Simulation summary

C5H5BrCuN3O2 (P2_1/c, No. 14) by r²SCAN+rVV10 => effective mass of electrons 30.00 m₀
Y3Pd (Pnma, No. 62) by r2SCAN => ħω_p 1.53 eV, root-mean-square Fermi velocity 1.66 ×10⁵ m/s, ρλ 37.9 ×10⁻¹⁶ Ω m², ħω_p,min 1.49 eV, maximum plasma frequency 1.61 eV, ρλ product along the best axis 34.2 ×10⁻¹⁶ Ω m²